Calculated properties

Task: estimate the harmonic transition-state theory on rev-vdW-DF2 result for the reaction CHNC* → CH* + CN* on Ru(10-11) (remark: this method missed its lab check on barriers).
Answer: log10(kf/s⁻¹) at 200 °C 9.9, log10(kf/s⁻¹) at 300 °C 10.5, log10(kf/s⁻¹) at 400 °C 10.9 and log10 of the reverse rate coefficient in s⁻¹ per surface site at 300 °C, for unit coverages of the reacting species -3.3

Task: estimate the RPBE + dilute-defect thermodynamics result for AlRe2 [#139] (Re-rich by 0.2 at.%) (remark: the same calculation in r2SCAN missed its lab check on diffusion in compounds; a lower path may exist).
Answer: effective activation energy for divacancy-mediated diffusion in the basal plane at 300 °C (formation + migration) 6.55 eV, basal-plane apparent activation energy for diffusion by the Al interstitial mechanism at 300 °C, formation plus migration 8.01 eV and basal-plane apparent activation energy for diffusion by the Re interstitial mechanism at 300 °C, formation plus migration 8.01 eV

Q: What does ωB97M-V//r²SCAN+rVV10 give for the reaction O-Hf(C5H5)(NMe2)2* + NH3 → O-Hf(NH2)(NMe2)2* + CpH (co-reactant's ligand exchange; following O-H* + HfCp(NMe2)3 → O-Hf(C5H5)(NMe2)2* + HNMe2; the grafted Hf is bonded to one O of the surface) on silanol-terminated SiO2(101) in the α-cristobalite structure, αOH = 4.9 OH/nm² (single silanols only) (A = 1.63 nm² per surface cell) (remark: r2SCAN+rVV10 missed its lab check on barriers; a barrierless path may exist; a higher saddle may lie on the way)?
A: The Ea (relative to the adsorbed state) is 1.78 eV, the TS energy vs. separated reactants is 1.12 eV, the backward barrier from the adsorbed products is 0.68 eV and the overall reaction barrier, maximum energy rise from any state to a subsequent state, including product desorption is 1.78 eV.

Q: What does HSE06-D3(BJ) on r²SCAN+rVV10 geometries give for an antiparallel bilayer of SnS2 on ZrS2 in AbC CbA stacking (sites lettered from the bottom, anions in capitals, strained to a common lattice) (remark: not checked against measurements; sensitive to the layer spacing, which this method didn't relax)?
A: The E − E(AbC AcB) is 111.19 meV per unit cell.

Task: estimate the DFT-r2SCAN result for the (111) twin plane in monoclinic HfO2.
Answer: r_void,max (void center to nearest nucleus) 2.18 Å

Task: estimate the optB88-vdW//r²SCAN+rVV10 result for the reaction Ru(EtCp)2 → Ru(EtCp)* + EtCp* (Ru(EtCp)2 = bis(ethylcyclopentadienyl)ruthenium) at a full inhibitor layer of acetic acid (bound by AcOH → C2H3O2* + ½ H2; 6.8 per nm²), less one molecule per cell, on bare Co(0001) surface (A = 1.47 nm² per cell) (remark: not checked against measurements; from a constrained structure, not a true saddle; the inhibitors move aside, over an unknown barrier).
Answer: apparent activation energy relative to the separated reactants 3.59 eV, activation energy Ea referenced to the adsorbed state 4.69 eV and ΔETS, inhibited minus uninhibited surface, each at its best site 4.04 eV

Task: estimate the DFT-r2SCAN result for Al_{Si}-C_{i} in 4H-carborundum [#186] (4H polytype, charge 0, Cs symmetry, local vibrational mode: the 2nd highest of 2, in a phonon gap) (remark: its lab check passed, but had no case like this).
Answer: ν_harm 721 1/cm and harmonic frequency with ¹³C substituted for ¹²C at the defect C atom 715 1/cm

Task: estimate the r²SCAN on r²SCAN+rVV10 geometries result for a surface Rh atom (bonded to 9 Rh, and to Cl and Si of the adsorbate; 0.1 Å above the adsorbate-free surface's top heavy atom) beside reacted SiH2Cl2 (split into Cl2Si (on Rh) and 2 × H (on Rh)) on pristine Rh(111) (surface coverage 1.01 nm⁻²) (remark: other products may be lower).
Answer: Bader effective charge of rhodium in the ground state 0.04 e and Bader charge of Rh with the core hole (hole charge included) -0.07 e

Task: estimate the RPBE//r²SCAN+rVV10 result for the etch step (*Ge)2GeH2 + H(g) → (*Ge)GeH3 + *Ge• (H• breaking the Ge-Ge back bond; once the site has reacted with 1 H2) on Si0.5Ge0.5(100)-(2×1), with one H on each dimer atom (1.22 nm² cell) (remark: not checked against measurements; one random arrangement of the alloy).
Answer: energy of reaction, separated reactants to product -1.06 eV

Q: What does r²SCAN+rVV10 give for a surface Ga atom (bonded to 4 O, and to Cl of the adsorbate; 2.1 Å below the adsorbate-free surface's top heavy atom) beside intact adsorbed ZrCl4 on bare amorphous InGaZnO4 (coverage 0.86 per nm²) (remark: one small patch, and a learned potential made the glass)?
A: The minimum Ga–O bond length is 1.81 Å, the longest Ga–O bond length is 1.94 Å and the d(Ga–Cl_ads) is 2.59 Å.

Task: estimate the DFT-HSE06 result for polar orthorhombic (Pca21) ZrO2 with Lu on 3.12% of the cation sites and Nb on 3.12% of the cation sites (stress-free, one quasi-random Zr30LuNbO64 cell, single domain, axis 1 the long one and 3 along the polarization as counted from fluorite) (remark: not checked against measurements).
Answer: stiffness matrix element C11 337 GPa, stiffness matrix element C22 398 GPa, stiffness matrix element C33 391 GPa, stiffness matrix element C23 128 GPa, stiffness matrix element C13 95 GPa and stiffness matrix element C12 128 GPa

Q: What does LAK + Landauer transport give for the Σ33 (554)[1-10] symmetric tilt grain boundary in fcc Al (remark: the same calculation in r2SCAN missed its lab check)?
A: The area-normalized resistance is 0.306 fΩ m², the 1 − T̄ (T̄ = mean electron transmission probability) is 29.5 % and the Landauer conductance per unit cross-sectional area is 0.9643 ×10¹⁵ S/m².

Q: What does ωB97X-D3(BJ) give for gaseous Bi(SH)⁻ (doublet, anion of: (sulfanyl)bismuth)?
A: The ω_1 (harmonic, 3 modes in ascending order) is 293 1/cm, the ω_2 (harmonic, 3 modes in ascending order) is 632 1/cm and the ω_3 (harmonic, 3 modes in ascending order) is 2728 1/cm.

Q: What does r²SCAN+rVV10 give for w-GaN:Er with Er at 8.33% of cation sites (zero stress, one Ga44Er4N48 special quasirandom structure (SQS)) (remark: this method missed its lab check)?
A: The ε∞ perpendicular to c is 5.57 and the ion-clamped dielectric constant parallel to c is 5.72.

Task: estimate the r²SCAN+rVV10//rev-vdW-DF2 result for the (112) surface of Al3Ta [I4/mmm] (axes: 3.8 × 3.8 × 8.6 Å) (remark: not checked against measurements).
Answer: WF 4.4 eV
In experiments on Al3Ta (phase not stated), the work function is 3 eV (1500 K, approximate).

Q: What does HSE06 on r²SCAN geometries give for an O atom (bonded to 1 In and 2 Zn; 3.36 Å from the defect) at an O vacancy holding one H (charge +1; as H on metal; the missing O was bonded to 3 In; nearest metals In at 2.1 Å, In at 2.2 Å, In at 2.9 Å, In at 3.5 Å and Zn at 3.6 Å) in amorphous In-Zn mixed oxide with a molar In-to-Zn ratio of 1:5 (remark: such values missed their lab check; a learned potential made the glass)?
A: The ¹⁷O quadrupolar coupling constant C_Q is 3.41 MHz.

Task: estimate the DFT-r2SCAN result for oxygen vacancy near the a-HfO2/a-InGaZn4O7 interface (0.6 Å into the amorphous InGaZn4O7 from interface 1, total charge 0, reaction: the O vacancy + H2 → 2 H on its cations) (remark: one path at one site in one model; the H2 is bound to the site; the products have a lower arrangement; not checked against measurements).
Answer: final-state energy, EFS, with the bare neutral site and H2 in the gas phase as the energy zero -0.15 eV

Q: What does LC-ωPBE-D3(BJ)/SMD//B3LYP-D4 give for the reaction between Si(OH)(NH2)2(OSiH3) and H3PO4 in aqueous solution giving Si(OH)(NH2)2(OP(O)(OH)2) and SiH3(OH) (1 M in pure H2O, no dissociation, no explicit solvent waters) (remark: checked against only a few measurements)?
A: The ΔrG(25 °C) is -21.5 kJ/mol.

Q: What does RPBE on r²SCAN geometries give for substitutional Mo on the W site in amorphous Ni55W45 (averaged over the different sites) (remark: not checked against measurements; a learned potential made the glass; only 1 site gave a value)?
A: The E_sub (vs. bulk Mo and bulk W) is -0.09 eV.

Q: What does r²SCAN+rVV10 give for the reaction Si-CH3 + H2O → Si-OH + CH4 of one molecule with one Si-CH3 bond in hydrogenated amorphous silicon carbonitride (SiCN:H) with 39% H (modelled as Si36N22C28H54) (at one 1.87 Å bond picked for a low transition state, with the attacked Si bonded to 2 N and 2 C, and the leaving C to 3 H and 1 Si at angles of 109°, 110° and 114° to the bond, with the molecule beside it, before it reacts) (remark: the glass is a bond-switching model)?
A: The Si–C distance (attacked atom to leaving atom) is 1.86 Å, the r(Si_attacked–O_molecule) is 4.70 Å, the internuclear distance r from the transferred H to the O of the attacking molecule is 0.99 Å and the leaving C–transferred H separation is 3.89 Å.

Q: What does r²SCAN molecular dynamics give for the recoil ejection of SiF from the surface of Si(111), with one Cl on each top Si atom, then modified (Cl replaced by F: 7.8 per nm²) (kick along the outward normal to the group SiF as a whole, which has 3 Si-Si bonds to the surface and whose Si lies 1.61 Å below the highest atom, 1.15 nm² cell at 0 K, one trajectory after a recoil of 7.584 eV)?
A: The potential energy change at 118.43 fs is 6.23 eV.

Q: What does DFT-r2SCAN give for a Ga atom (bonded to 5 O; 2.42 Å from the defect) at an O vacancy (charge +2; the missing O was bonded to 2 In, 1 Ga and 1 Zn; nearest metals In at 2.1 Å, Zn at 2.4 Å, Ga at 2.4 Å, In at 2.7 Å and In at 3.5 Å) in amorphous In-Ga-Zn oxide (In:Ga:Zn = 2:1:1) (remark: such values missed their lab check; a learned potential made the glass; the structure isn't a minimum in HSE06)?
A: The quadrupole interaction constant C_Q of the ⁷¹Ga nucleus is -19.9 MHz and the asymmetry ηQ of the quadrupole coupling tensor is 0.80.

Q: What does ωB97M-V//PBE0-D3(BJ) give for the gas-phase reaction NiCl2 → NiCl + Cl?
A: The enthalpy of reaction at 298 K is 360.4 kJ/mol.

Task: estimate the TASK on r²SCAN geometries result for Si3Ge (P-4m2) with Bi on 0.694% of the Si sites (2.5×10²⁰ cm⁻³) (ordered alloy, periodic array of neutral dopants, site beside 2 Si and 2 Ge, at the undoped r2SCAN lattice, site symmetry mm2, no spin-orbit coupling) (remark: the same calculation in HSE06 missed its lab check; another form is close in energy, and other methods may prefer it; the sampled k-points may miss some valleys).
Answer: Drude effective mass of the pure host with as many conduction electrons on a homogeneous positive background 0.446 mₑ and unscreened ωp of the jellium-compensated pristine host at equal electron concentration 0.881 eV